Simulation summary

amorphous HfO$_{2}$ with 6.7 OH groups/nm², C atom (bonded to 2 H, C and S) of intact adsorbed BuSH, adsorption density 0.84 nm⁻² | HSE06 ΔSCF on r2SCAN+rVV10 geometries (remark: its lab check passed, but had no case like this; one small patch, and a learned potential made the glass) | C 1s XPS binding energy referred to the vacuum level of the surface before adsorption and calibrated to a single measured peak: 290.28 eV
TiN(111), with a full layer of O in the places of the next N, and H on one O in three, C atom (in C6H19N2Si, which has no bond to the surface; bonded to 3 H and Si; C-Si 1.87 Å) of reacted SiMe2(NMe2)2 (turned into C6H19N2Si (with H from the slab, with no bond to the surface)), coverage 1.08 per nm² | r2SCAN ΔSCF on r2SCAN+rVV10 geometries (remark: its lab check passed, but had no case like this; an idealized termination; other products may be lower; a charge-transfer final state, so the main line may lie higher) | C 1s core-level binding energy relative to E$_{F}$ (calibrated against one experimental peak): 286.38 eV
bare Mo(110), C atom (in C6H5CoO; bonded to H, 2 C and Co; one of 5 alike) of the adsorbed product of the step CoCp(CO)2 → Co(C5H5)(CO)* + CO*, coverage 0.89 per nm² | r2SCAN ΔSCF on r2SCAN+rVV10 geometries (remark: its lab check passed, but had no case like this; the product may have lower forms) | C 1s core-level binding energy relative to E$_{F}$ (calibrated against one experimental peak): 284.67 eV
α-cristobalite SiO2(101) with 4.9 single silanols per nm², C atom (in a molecule with no bond to the surface; bonded to 3 H and Si; one of 3 alike) of intact adsorbed SiMe3(NMe2), coverage 0.61 per nm² | HSE06 ΔSCF on r2SCAN+rVV10 geometries (remark: its lab check passed, but had no case like this) | C 1s XPS binding energy referred to the vacuum level of the surface before adsorption and calibrated to a single measured peak: 289.69 eV
OH-terminated m-ZrO$_{2}$($\bar{1}$11) (4.5 bridging OH nm⁻²), C atom (bonded to 2 C and O) of intact adsorbed hexafluoroacetylacetone (enol), adsorption density 0.75 nm⁻² | PBEsol ΔSCF on r2SCAN+rVV10 geometries (remark: its lab check passed, but had no case like this; at best metastable, as a reacted form is lower; a bond of the surface opens) | C 1s XPS binding energy referred to the vacuum level of the surface before adsorption and calibrated to a single measured peak: 291.87 eV
gaseous methoxo(methyl)bis(methylcyclopentadienyl)zirconium (Zr(MeCp)2Me(OMe)), C atom (bonded to 3 H and Zr), isolated, in vacuum | r2SCAN ΔSCF on r2SCAN+rVV10 geometries (remark: its lab check passed, but lacked some of these elements) | C 1s CEBE (vs. vacuum, calibrated to one measured line): 288.14 eV | C 1s binding energy shift relative to C bonded to 4 H in gas-phase CH$_{4}$: -2.71 eV | ΔBE_initial(C 1s) vs. C bonded to 4 H in CH$_{4}$(g): -1.06 eV | core-hole screening part of the C 1s CLS relative to C coordinated to 4 H in an isolated CH$_{4}$ molecule: -1.65 eV
bare Ru(0001), C atom (bonded to 3 F and C; C-F 1.33 to 1.37 Å, C-C 1.50 Å) of intact adsorbed hexafluoroacetylacetone (enol), coverage 0.99 per nm² | RPBE ΔSCF on r2SCAN+rVV10 geometries (remark: its lab check passed, but had no case like this) | C 1s core-level binding energy relative to E$_{F}$ (calibrated against one experimental peak): 291.36 eV
amorphous Si3N4 with 4.3 NH2 and 4.3 NH per nm², C atom (bonded to 3 H and N; C-N 1.48 Å; one of 7 alike) of intact adsorbed Hf(NMe2)4, coverage 0.86 per nm² | PBEsol ΔSCF on r2SCAN+rVV10 geometries (remark: its lab check passed, but had no case like this; one small patch, and a learned potential made the glass; the surface is metastable, as it has a lower form; a bond of the surface opens) | C 1s XPS binding energy referred to the vacuum level of the surface before adsorption and calibrated to a single measured peak: 289.75 eV
Ir(111), with a quarter layer of O in fcc hollows (2×2), C atom (bonded to 3 H and N; C-N 1.45 Å; one of 4 alike) of intact adsorbed ZrCp(NMe2)3, coverage 0.98 per nm² | r2SCAN ΔSCF on r2SCAN+rVV10 geometries (remark: its lab check passed, but had no case like this; the hole is probably overscreened in this small cell; a charge-transfer final state, so the main line may lie higher) | C 1s core-level binding energy relative to E$_{F}$ (calibrated against one experimental peak): 285.29 eV
clean C54 TiSi$_{2}$(001) surface, C atom (bonded to H, 2 C and Mg; one of 6 alike) of intact adsorbed MgCp2, adsorption density 0.64 nm⁻² | r2SCAN ΔSCF on r2SCAN+rVV10 geometries (remark: its lab check passed, but had no case like this; the thin slab distorts; the surface is metastable, as it has a lower form; partly dissociated, with a bond stretched by over 18%; a charge-transfer final state, so the main line may lie higher) | C 1s core-level binding energy relative to E$_{F}$ (calibrated against one experimental peak): 284.75 eV
Si(100)-(2×1), with one H on each dimer atom, C atom (in C3H7O; bonded to 3 H and C; one of 2 alike) of reacted acetone (turned into C3H7O (with H from the slab, on Si)), coverage 0.85 per nm² | r2SCAN ΔSCF on r2SCAN+rVV10 geometries (remark: other products may be lower) | C 1s XPS binding energy referred to the vacuum level of the surface before adsorption and calibrated to a single measured peak: 289.48 eV
clean NiSi(010) surface (indexed in Pnma with b as the shortest axis), C atom (in C4F5; bonded to 2 F and C, and to Si of the surface) of reacted hexafluorobutadiene (split into C4F5 (on Ni and Si) and F (on Si)), adsorption density 0.89 nm⁻² | r2SCAN ΔSCF on r2SCAN+rVV10 geometries (remark: its lab check passed, but had no case like this; the thin slab distorts; the surface is metastable, as it has a lower form; other products may be lower) | C 1s core-level binding energy relative to E$_{F}$ (calibrated against one experimental peak): 287.65 eV
pristine Si$_{0.5}$Ge$_{0.5}$(100) with buckled dimers in a p(2×2) arrangement, C atom (in C2H6N; bonded to 3 H and N; one of 2 alike) of reacted SiMe2(NMe2)2 (split into C4H12NSi (on Ge and Si) and C2H6N (on Si)), adsorption density 0.82 nm⁻² | r2SCAN ΔSCF on r2SCAN+rVV10 geometries (remark: its lab check passed, but had no case like this; one random arrangement of the alloy; other products may be lower) | C 1s XPS binding energy referred to the vacuum level of the surface before adsorption and calibrated to a single measured peak: 290.36 eV
bare GaN(10-10), C atom (in C6H18HfN3; bonded to 3 H and N; one of 6 alike) of the adsorbed product of the step Hf(NMe2)4 → Hf(NMe2)3* + NMe2*, coverage 1.01 per nm² | r2SCAN ΔSCF on r2SCAN+rVV10 geometries (remark: its lab check passed, but had no case like this; the product may have lower forms) | C 1s XPS binding energy referred to the vacuum level of the surface before adsorption and calibrated to a single measured peak: 291.36 eV
bare Ge(100), with buckled dimers (p(2×2)), C atom (in C2H6Ga; bonded to 3 H and Ga; one of 2 alike) of reacted GaMe3 (split into C2H6Ga (on Ge) and CH3 (on Ge)), coverage 0.78 per nm² | PBEsol ΔSCF on r2SCAN+rVV10 geometries (remark: its lab check passed, but had no case like this; other products may be lower) | C 1s XPS binding energy referred to the vacuum level of the surface before adsorption and calibrated to a single measured peak: 288.67 eV
amorphous Al$_{2}$O$_{3}$ with 7.2 OH groups/nm², C atom (in CO2; bonded to 2 O, and to O of the surface) of reacted CO2 (turned into CHO3 (with OH from the slab, on Al)), adsorption density 0.90 nm⁻² | r2SCAN ΔSCF on r2SCAN+rVV10 geometries (remark: one small patch, and a learned potential made the glass; the surface is metastable, as it has a lower form; other products may be lower; less sure, as electrons probably drifted into a level that the hole pulls down) | C 1s XPS binding energy referred to the vacuum level of the surface before adsorption and calibrated to a single measured peak: 295.49 eV
clean (110) surface of NiAl, C atom (in a molecule with no bond to the surface; bonded to 3 C and Ru; one of 2 alike) of intact adsorbed Ru(EtCp)2, adsorption density 1.08 nm⁻² | PBEsol ΔSCF on r2SCAN+rVV10 geometries (remark: its lab check passed, but had no case like this; the hole is probably overscreened in this small cell) | C 1s core-level binding energy relative to E$_{F}$ (calibrated against one experimental peak): 284.81 eV
hydroxylated rutile SnO2(110), with 4.7 terminal OH and 4.7 bridging OH per nm², C atom (in C3H9Si; bonded to 3 H and Si; one of 3 alike) of the adsorbed product of the step O-H* + SiMe3(NMe2) → O-SiMe3* + HNMe2, coverage 0.78 per nm² | PBEsol ΔSCF on r2SCAN+rVV10 geometries (remark: its lab check passed, but had no case like this; the product may have lower forms) | C 1s XPS binding energy referred to the vacuum level of the surface before adsorption and calibrated to a single measured peak: 288.89 eV
hydroxylated bixbyite In$_{2}$O$_{3}$(111) surface with 3.4 bridging OH groups per nm², C atom (in C6H6N; bonded to N and 2 C) of the adsorbed product of the step OH* + aniline → NHPh* + H2O, adsorption density 0.56 nm⁻² | PBEsol ΔSCF on r2SCAN+rVV10 geometries (remark: the product may have lower forms) | C 1s XPS binding energy referred to the vacuum level of the surface before adsorption and calibrated to a single measured peak: 289.98 eV
zinc-blende ZnS(110), with one H2S for each top Zn, a third of them split into SH and H, C atom (in C3H9Si; bonded to 3 H and Si; one of 3 alike) of the adsorbed product of the step S-H* + SiMe3(NMe2) → S-SiMe3* + HNMe2, adsorption density 0.82 nm⁻² | r2SCAN ΔSCF on r2SCAN+rVV10 geometries (remark: its lab check passed, but had no case like this; the surface is metastable, as it has a lower form; the product may have lower forms) | C 1s XPS binding energy referred to the vacuum level of the surface before adsorption and calibrated to a single measured peak: 289.17 eV
clean Cu(111), C atom (bonded to 2 H, O and C) of intact adsorbed BuOH, adsorption density 1.14 nm⁻² | PBEsol ΔSCF on r2SCAN+rVV10 geometries (remark: its lab check passed, but had no case like this) | C 1s core-level binding energy relative to E$_{F}$ (calibrated against one experimental peak): 286.37 eV
amorphous InGaZnO$_{4}$ with 6.9 OH groups/nm², C atom (bonded to 2 H and C, and to Ga of the surface) of intact adsorbed C2H4, adsorption density 0.86 nm⁻² | HSE06 ΔSCF on r2SCAN+rVV10 geometries (remark: its lab check passed, but had no case like this; one small patch, and a learned potential made the glass; the surface is metastable, as it has a lower form; a bond of the surface opens) | C 1s XPS binding energy referred to the vacuum level of the surface before adsorption and calibrated to a single measured peak: 288.70 eV
AlN(10$\bar{1}$0) surface with every topmost Al capped by one NH$_{2}$ and every topmost N by one H, C atom (in C3H9AlNO; bonded to H, O and 2 C) of the adsorbed product of the step N-AlMe(OiPr)* + NH3 → N-Al(NH2)(OiPr)* + CH4 (earlier: AlMe2(OiPr) monomer binds at N-H and loses Me as CH4), adsorption density 1.08 nm⁻² | r2SCAN ΔSCF on r2SCAN+rVV10 geometries (remark: its lab check passed, but had no case like this; the product may have lower forms) | C 1s XPS binding energy referred to the vacuum level of the surface before adsorption and calibrated to a single measured peak: 290.95 eV
gaseous tetramethylsilane (SiMe4), C atom (bonded to 3 H and Si; one of 4 alike), isolated molecule | RPBE ΔSCF on r2SCAN+rVV10 geometries | C 1s CEBE (vs. vacuum, calibrated to one measured line): 289.72 eV | C 1s binding energy shift relative to C bonded to 4 H in gas-phase CH$_{4}$: -1.12 eV
clean W(110), C atom (bonded to H and 2 C, and to W of the surface; C-C 1.45 to 1.46 Å, C-surface W 2.19 Å; one of 2 alike) of intact adsorbed pyridine, adsorption density 0.88 nm⁻² | PBEsol ΔSCF on r2SCAN+rVV10 geometries (remark: its lab check passed, but had no case like this) | C 1s core-level binding energy relative to E$_{F}$ (calibrated against one experimental peak): 284.09 eV
gaseous tris(acetylacetonato)cobalt (Co(acac)3), C atom (bonded to 3 H and C; one of 6 alike), isolated, in vacuum | PBEsol ΔSCF on r2SCAN+rVV10 geometries | C 1s CEBE (vs. vacuum, calibrated to one measured line): 290.33 eV | C 1s binding energy shift relative to C bonded to 4 H in gas-phase CH$_{4}$: -0.51 eV
bare Rh(111), C atom (bonded to 2 H, and to 3 Rh of the surface) of intact adsorbed CH2, coverage 1.01 per nm² | PBEsol ΔSCF on r2SCAN+rVV10 geometries (remark: at best metastable, as a reacted form is lower) | C 1s core-level binding energy relative to E$_{F}$ (calibrated against one experimental peak): 283.86 eV
clean (110) surface of RuAl, C atom (in C4H9S; bonded to 2 H and 2 C; one of 2 alike) of reacted BuSH (split into C4H9S (on Ru) and H (on Ru)), adsorption density 1.00 nm⁻² | RPBE ΔSCF on r2SCAN+rVV10 geometries (remark: its lab check passed, but had no case like this; other products may be lower) | C 1s core-level binding energy relative to E$_{F}$ (calibrated against one experimental peak): 284.72 eV
bare GaAs(110), C atom (in C2H5; bonded to 2 H and C, and to Ga of the surface) of reacted ZnEt2 (split into C2H5Zn (on As) and C2H5 (on Ga)), coverage 0.74 per nm² | r2SCAN ΔSCF on r2SCAN+rVV10 geometries (remark: its lab check passed, but had no case like this; other products may be lower) | C 1s XPS binding energy referred to the vacuum level of the surface before adsorption and calibrated to a single measured peak: 288.11 eV
gaseous 2,2,6,6-tetramethyl-3,5-heptanedione (enol) (Hthd), C atom (bonded to 3 H and C; C-C 1.53 Å), isolated, in vacuum | HSE06 ΔSCF on r2SCAN+rVV10 geometries | C 1s CEBE (vs. vacuum, calibrated to one measured line): 290.18 eV | C 1s binding energy shift relative to C bonded to 4 H in gas-phase CH$_{4}$: -0.66 eV
uncovered (111) face of CoSi$_{2}$ with a terminal silicon–cobalt–silicon trilayer, C atom (bonded to H and 2 C, and to Si of the surface; one of 2 alike) of intact adsorbed CpH, adsorption density 0.91 nm⁻² | RPBE ΔSCF on r2SCAN+rVV10 geometries (remark: its lab check passed, but had no case like this) | C 1s core-level binding energy relative to E$_{F}$ (calibrated against one experimental peak): 283.82 eV
clean (010) surface of β-Ga$_{2}$O$_{3}$, C atom (in C5HF6O2; bonded to H and 2 C, and to Ga of the surface) of reacted hexafluoroacetylacetone (enol) (split into C5HF6O2 (on Ga and O) and H (on O)), adsorption density 0.73 nm⁻² | HSE06 ΔSCF on r2SCAN+rVV10 geometries (remark: its lab check passed, but had no case like this; the surface is metastable, as it has a lower form; other products may be lower) | C 1s XPS binding energy referred to the vacuum level of the surface before adsorption and calibrated to a single measured peak: 290.50 eV